First-principles data

formula & space group & functional & result \\
\hline
InSbTe3 & P21/m & r²SCAN+rVV10 & average self-force constant of In 68 N/m; average self-force constant of Sb 79 N/m; average self-force constant of Te 71 N/m \\
BaNi(PO4)2 & P-3 & r²SCAN+U & average self-force constant of Ba 78 N/m; average self-force constant of Ni 553 N/m; average self-force constant of P 896 N/m; average self-force constant of O 336 N/m \\
Ag2InMnSe4 & I-4 & r²SCAN+rVV10 & average self-force constant of Ag 59 N/m; average self-force constant of Mn 121 N/m; average self-force constant of In 126 N/m; average self-force constant of Se 111 N/m \\
Ga2O6Sr3 & I4/mmm & r²SCAN & average self-force constant of Sr 128 N/m; average self-force constant of Ga 297 N/m; average self-force constant of O 159 N/m \\
BaO5Si2 & Pnma & r²SCAN & average self-force constant of Ba 84 N/m; average self-force constant of Si 759 N/m; average self-force constant of O 340 N/m \\
O5SiV2 & Fddd & r²SCAN+U & average self-force constant of V 315 N/m; average self-force constant of Si 718 N/m; average self-force constant of O 293 N/m \\
CdO3V & Pnma & r²SCAN+U & average self-force constant of Cd 131 N/m; average self-force constant of V 552 N/m; average self-force constant of O 214 N/m \\
MgVO3 & Pnma & r²SCAN+U & average self-force constant of Mg 128 N/m; average self-force constant of V 351 N/m; average self-force constant of O 209 N/m \\
cobaltkieserite (CoSO4·H2O) & - & r²SCAN+U & average self-force constant of Co 183 N/m; average self-force constant of H 253 N/m; average self-force constant of S 1223 N/m; average self-force constant of O 407 N/m \\
O13Re2S2 & Pba2 & r²SCAN+rVV10 & average self-force constant of Re 1017 N/m; average self-force constant of S 1197 N/m; average self-force constant of O 368 N/m \\
NiAs-type AlP & - & r²SCAN & average self-force constant of Al 106 N/m; average self-force constant of P 146 N/m \\
Ba3FGaO4 & I4/mcm & r²SCAN & average self-force constant of Ba 106 N/m; average self-force constant of Ga 352 N/m; average self-force constant of O 137 N/m; average self-force constant of F 64 N/m \\
Br2Yb & Pbca & r²SCAN+rVV10 & average self-force constant of Yb 70 N/m; average self-force constant of Br 59 N/m \\
La2SiO4Te & Pbcm & r²SCAN & average self-force constant of La 150 N/m; average self-force constant of Si 687 N/m; average self-force constant of O 246 N/m; average self-force constant of Te 87 N/m \\
In2Se3 & R-3c & r²SCAN+rVV10 & average self-force constant of In 96 N/m; average self-force constant of Se 104 N/m \\
Ru7W & P-6m2 & r²SCAN & average self-force constant of W 236 N/m; average self-force constant of Ru 239 N/m \\